half-Heusler VCoSb
functional: r²SCAN
ρ0λ: 22.5 10⁻¹⁶ Ω m²
resistivity times electron mean free path along the axis where the product is smallest: 22.5 10⁻¹⁶ Ω m²
(ρλ)_max (worst axis): 22.5 10⁻¹⁶ Ω m²
majority-minus-minority spin polarisation of the current: 100 %